Calculated properties

Q: What does r2SCAN+rVV10 give for CsRb2AuGe4 (No. 59)?
A: The magnetic moment is 0.0 μB/atom.

Q: What does r2SCAN+rVV10 give for BaRuO2N (No. 63)?
A: The magnetic moment is 0.0 μB/atom.

Q: What does r2SCAN+U give for Fe5O8 (No. 2)?
A: The magnetic moment is 0.3 μB/atom.

Q: What does PBE give for MgCoAl2 (No. 63)?
A: The magnetic moment is 0.0 μB/atom.